Formula, Symmetry, Functional, Transverse wave speed c_T in a polycrystalline solid [km s⁻¹], θ_D^el [K]
monoclinic Ge3 N8 Sn3, Pm, MACE-MPA-0 (machine-learned potential), 2.824, 385.5
monoclinic Mg5 S2 Se3 Te1 Zn1, Pm, MACE-MPA-0 (machine-learned potential), 2.328, 261.1
Ga2ScInO6, R3, PBEsol, 3.621, 544.8
Cs2Rb3KBr6, Cmmm, SevenNet-l3i5 (machine-learned potential), 1.267, 125.0
orthorhombic Al1 As2 Ga1 In2 P2, Fmm2, r2SCAN, 2.918, 334.3
Al3InAs4, P-43m, PET-MAD-S 1.6 (machine-learned potential), 2.879, 329.7
LaYAl6, P-6m2, SevenNet-l3i5 (machine-learned potential), 2.115, 257.6
rhombohedral Br5 Cl3 Cs12 O2, R32, PBEsol, 1.281, 124.0
monoclinic Co2 Ni1 S2 Sn2, C2/m, SevenNet-l3i5 (machine-learned potential), 2.033, 269.3
trigonal Al2 Co3 Fe1, P3̄m1, EAM (force field), 3.018, 435.8
orthorhombic Bi1 Mg2 O12 Sb3, Cmm2, SevenNet-l3i5 (machine-learned potential), 3.538, 511.1
monoclinic Cd3 Hf1 Sb4 Sr1 Zn1, Pm, MACE-MPA-0 (machine-learned potential), 1.402, 156.9
tetragonal Al3 Co2 Fe1 Ni2, I4mm, EAM (force field), 2.801, 400.4
rhombohedral As1 Ba1 Co2 O8 P1, R3, MACE-MPA-0 (machine-learned potential), 2.829, 394.5
TaV2B6, R-3m, PET-MAD-S 1.6 (machine-learned potential), 5.409, 875.2
tetragonal B4 Cr1 Fe8 Mn1 Si2, I4/m, PET-OMat-S (machine-learned potential), 4.095, 633.0
cubic Bi3 Co4 Sb1 Zr4, P4̄3m, PET-OMat-S (machine-learned potential), 2.770, 338.0
Ba4Zr2HfPbO12, I4/mmm, SevenNet-0+D3(BJ) (machine-learned potential), 3.412, 455.6
Mg3ZnCd2S3Se3, P31m, r²SCAN+D3(BJ)-ATM, 2.200, 254.1
Hg4SnGeSe8, C2, PET-OMAD-S (machine-learned potential), 1.527, 168.9
orthorhombic As4 Au1 Ba4 Li1 Pt2, Imm2, PET-MAD-S 1.6 (machine-learned potential), 1.996, 222.0
tetragonal Al4 As1 Bi1 Sb2, I4̄2m, PET-OMAD-S (machine-learned potential), 2.395, 261.2
tetragonal Al2 As2 In1 P1, I4̄m2, PBEsol, 2.954, 341.8
monoclinic N1 P3 W2, Cm, PBEsol, 3.186, 436.2